DFT results

NaCl-type MgO with 8 Be substituted for Mg per 16 formula units (a single unstressed quasi-random cell) was studied in DFT-PBEsol (remark: not checked against measurements; the rock-salt cell is probably only metastable), where its ΔE vs. 0.5 rocksalt MgO + 0.5 wurtzite BeO equals 461.5 meV per formula unit.